DFT results

crystal  symmetry  system  method  distance from the Cu atom to its nearest neighbour, P (charge +1) [Å]  displacement of the Cu atom from the lattice site (charge +1) [Å]  distance from the Cu atom to its nearest neighbour, P (charge 0) [Å]  displacement of the Cu atom from the lattice site (charge 0) [Å]  distance from the Cu atom to its nearest neighbour, P (charge -1) [Å]  displacement of the Cu atom from the lattice site (charge -1) [Å]
ordered In0.5Al0.5P  P-4m2  Cu_Al  r²SCAN  2.30  0.02  2.29  0.08  2.32  0.01